Computed values

With HSE, we obtain for BSi2P (space group I-42d) (at 2 GPa) a calculated bandgap of 0.91 eV.

With HSE, we obtain for Sr2PtCuP2 (space group Amm2) a calculated bandgap of 0.00 eV.

With HSE03, we obtain for PtRu₂Ta (space group C2/m, no. 12) a calculated bandgap of 0.00 eV.

With GGA-PBEsol, we obtain for CdZn3Te4 (space group P3m1) a calculated bandgap of 0.88 eV.